DFT results

r2SCAN run on SrRhAl4Si2 (P4/mmm), Hg substituting for Al, 1 in 16 finished: a-axis lattice constant = 4.212 Å, c-axis length = 8.366 Å, average distance from the dopant site to its 9 nearest neighbors = 2.848 Å, volume change per atom = 1.040 %
r2SCAN run on α-V2O5 (Pmmn), Sc substituting for V, 1 in 8 finished: a-axis lattice constant = 3.503 Å, b-axis lattice constant = 12.08 Å, c-axis length = 4.334 Å, average distance from the dopant site to its 5 nearest neighbors = 2.061 Å, volume change per atom = 2.790 %
r2SCAN run on CsRb2OsO4 (I-4m2, tetragonal), Rh(Os), on 1 of 4 sublattice sites finished: a-axis lattice constant = 6.593 Å, c-axis length = 7.899 Å, average distance from the dopant site to its 4 nearest neighbors = 1.910 Å, volume change per atom = 1.494 %
r2SCAN run on Sc4NiIn3 (P4/mmm, tetragonal), Sn(In) (site 1 of 2), on 1 of 12 sublattice sites finished: a-axis lattice constant = 3.198 Å, c-axis length = 16.17 Å, average distance from the dopant site to its 12 nearest neighbors = 3.169 Å, volume change per atom = 0.031 %
r2SCAN run on InGa5PSb5 (P3m1, trigonal), Si(Ga) (site 1 of 5), on 1 of 20 sublattice sites finished: a-axis lattice constant = 4.318 Å, c-axis length = 21.16 Å, average distance from the dopant site to its 4 nearest neighbors = 2.623 Å, volume change per atom = 0.260 %
r2SCAN run on Ga5P2AsSb2 (C2), Si substituting for P (site 1 of 2), 1 in 6 finished: a-axis lattice constant = 5.742 Å, b-axis lattice constant = 29.20 Å, c-axis length = 4.076 Å, average distance from the dopant site to its 4 nearest neighbors = 2.409 Å, volume change per atom = 0.395 %
HSE06 run on NaAcTe2 (R-3m) finished: a-axis lattice constant = 4.762 Å, c-axis length = 22.60 Å, mass density = 5.671 g/cm³, average distance from each atom to its closest neighbor = 3.329 Å, shortest interatomic distance d_min = 3.327 Å
r2SCAN run on Sr2AgBi (Fm-3m, cubic) finished: a-axis lattice constant = 8.030 Å
r2SCAN run on ordered Ga0.8Al0.2Sb (I-4m2, tetragonal), Te(Sb) (site 1 of 3), on 1 of 15 sublattice sites finished: a-axis lattice constant = 4.365 Å, c-axis length = 30.77 Å, average distance from the dopant site to its 4 nearest neighbors = 2.760 Å, volume change per atom = 1.164 %
r2SCAN run on V2Ru3Ir3 (P-6m2), Cu substituting for Ir, 1 in 9 finished: a-axis lattice constant = 5.382 Å, c-axis length = 4.291 Å, average distance from the dopant site to its 12 nearest neighbors = 2.673 Å, volume change per atom = -0.663 %
PBEsol run on Ti5MnIr6 (Immm) finished: a-axis lattice constant = 4.077 Å, b-axis lattice constant = 6.950 Å, c-axis length = 12.11 Å
r2SCAN run on In3Al3P2As4 (P3m1, trigonal) finished: a-axis lattice constant = 4.111 Å, c-axis length = 20.25 Å
r2SCAN run on La10Ge3As3 (P-62m), Pb substituting for Ge, 1 in 6 finished: a-axis lattice constant = 9.128 Å, c-axis length = 6.665 Å, average distance from the dopant site to its 9 nearest neighbors = 3.398 Å, volume change per atom = 1.294 %
r2SCAN run on NaBa3RuO6 (R-3c, rhombohedral), Y(Ba), on 1 of 12 sublattice sites (remark: not the ground state) finished: a-axis lattice constant = 10.08 Å, c-axis length = 11.80 Å, average distance from the dopant site to its 8 nearest neighbors = 2.564 Å, volume change per atom = -2.158 %
r2SCAN run on TiCoSi4 (R-3m, rhombohedral) finished: a-axis lattice constant = 3.624 Å, c-axis length = 22.86 Å
r2SCAN run on MoSi7C8 (I-4m2, tetragonal), Ga(Si) (site 2 of 2), on 1 of 14 sublattice sites finished: a-axis lattice constant = 6.271 Å, c-axis length = 8.869 Å, average distance from the dopant site to its 4 nearest neighbors = 2.014 Å, volume change per atom = 0.568 %
r2SCAN run on Ta4GaP (P4/mcc), Zn substituting for Ga, 1 in 4 finished: a-axis lattice constant = 6.138 Å, c-axis length = 5.121 Å, average distance from the dopant site to its 10 nearest neighbors = 2.673 Å, volume change per atom = -0.189 %
r2SCAN run on Y2Ni4CuP3 (P-4m2, tetragonal) finished: a-axis lattice constant = 3.909 Å, c-axis length = 9.229 Å
HSE06 run on CaAl2O4 (P21/m), Hf substituting for Al (site 2 of 2), 1 in 8 finished: a-axis lattice constant = 5.657 Å, b-axis lattice constant = 3.823 Å, c-axis length = 7.248 Å, average distance from the dopant site to its 6 nearest neighbors = 2.052 Å, volume change per atom = 6.511 %
r2SCAN run on AgAl6 (R-3m) finished: a-axis lattice constant = 2.864 Å, c-axis length = 47.65 Å
r2SCAN run on KInH (R-3m, rhombohedral) finished: a-axis lattice constant = 5.121 Å, c-axis length = 20.88 Å
PBEsol run on Ni8Si (I4/mmm, tetragonal), Zn(Ni) (next to 11 Ni and 1 Si), on 1 of 24 sublattice sites finished: a-axis lattice constant = 7.356 Å, c-axis length = 3.468 Å, average distance from the dopant site to its 12 nearest neighbors = 2.472 Å, volume change per atom = 0.785 %
HSE06 run on BaTiO3 (P21/m), Cs substituting for Ba, 1 in 6 finished: a-axis lattice constant = 5.766 Å, b-axis lattice constant = 5.281 Å, c-axis length = 6.875 Å, average distance from the dopant site to its 5 nearest neighbors = 3.011 Å, volume change per atom = 2.583 %
r2SCAN run on PtPd4InGe (P4/mmm, tetragonal), Ag(Pt), on 1 of 4 sublattice sites finished: a-axis lattice constant = 4.029 Å, c-axis length = 7.001 Å, average distance from the dopant site to its 12 nearest neighbors = 2.864 Å, volume change per atom = 0.422 %